Calculated properties

Calculations on NbS<sub>2</sub>IBr in P-1 with PBEsol+DMFT yield a largest long-lived d-shell local moment in the paramagnetic state of 0.000 Bohr magnetons and a largest instantaneous d-shell magnetic moment of 1.615 Bohr magnetons.
With PBEsol+DMFT, we obtain for the Zr-Pt-Ni compound ZrPt<sub>2</sub>Ni in P4/mmm a largest long-lived d-shell local moment in the paramagnetic state of 0.038 Bohr magnetons, a largest instantaneous d-shell magnetic moment of 1.009 Bohr magnetons and a quasiparticle mass renormalization of 1.169.
Calculations on the copper manganese arsenide CuMnAs in P4/nmm with PBEsol+DMFT (remark: not the ground state) yield a largest long-lived d-shell local moment in the paramagnetic state of 2.941 Bohr magnetons and a largest instantaneous d-shell magnetic moment of 3.220 Bohr magnetons.
With PBEsol+DMFT, we obtain for the calcium rhodium silver nitride Ca<sub>2</sub>RhAgN in P4/mmm a largest long-lived d-shell local moment in the paramagnetic state of 0.069 Bohr magnetons, a largest instantaneous d-shell magnetic moment of 1.154 Bohr magnetons and a quasiparticle mass renormalization of 1.048.
Calculations on the tin molybdenum sulfide SnMoS<sub>4</sub> in Cm with PBEsol+DMFT yield a largest long-lived d-shell local moment in the paramagnetic state of 0.143 Bohr magnetons, a largest instantaneous d-shell magnetic moment of 1.776 Bohr magnetons and a quasiparticle mass renormalization of 1.103.
With PBEsol+DMFT, we obtain for Sm2Rh6BC in Fm-3m a largest long-lived d-shell local moment in the paramagnetic state of 0.087 Bohr magnetons, a largest instantaneous d-shell magnetic moment of 1.233 Bohr magnetons and a quasiparticle mass renormalization of 1.167.
With PBEsol+DMFT, we obtain for the Ag-Pd-Sn compound Ag<sub>2</sub>PdSn in Amm2 (at the lattice parameters of Ag<sub>2</sub>InSn) a largest long-lived d-shell local moment in the paramagnetic state of 0.012 Bohr magnetons, a largest instantaneous d-shell magnetic moment of 0.572 Bohr magnetons and a quasiparticle mass renormalization of 1.009.
With PBEsol+DMFT, we obtain for α-AlTi<sub>3</sub>C<sub>2</sub> a largest long-lived d-shell local moment in the paramagnetic state of 0.083 Bohr magnetons, a largest instantaneous d-shell magnetic moment of 1.532 Bohr magnetons and a quasiparticle mass renormalization of 1.089.
With PBEsol+DMFT, we obtain for NiCaGeSi<sub>2</sub> in I4mm a largest long-lived d-shell local moment in the paramagnetic state of 0.014 Bohr magnetons, a largest instantaneous d-shell magnetic moment of 0.953 Bohr magnetons and a quasiparticle mass renormalization of 1.040.
With PBEsol+DMFT, we obtain for the Pt-Pd-In compound Pt<sub>2</sub>Pd<sub>2</sub>In in Immm a largest long-lived d-shell local moment in the paramagnetic state of 0.041 Bohr magnetons, a largest instantaneous d-shell magnetic moment of 0.716 Bohr magnetons and a quasiparticle mass renormalization of 1.045.
Calculations on the Ni-Au-Zn compound NiAu<sub>2</sub>Zn in Fm-3m with PBEsol+DMFT yield a largest long-lived d-shell local moment in the paramagnetic state of 0.224 Bohr magnetons, a largest instantaneous d-shell magnetic moment of 0.976 Bohr magnetons and a quasiparticle mass renormalization of 1.691.
With PBEsol+DMFT, we obtain for Sc3Pd2Ni in P4/mmm a largest long-lived d-shell local moment in the paramagnetic state of 0.062 Bohr magnetons, a largest instantaneous d-shell magnetic moment of 1.020 Bohr magnetons and a quasiparticle mass renormalization of 1.065.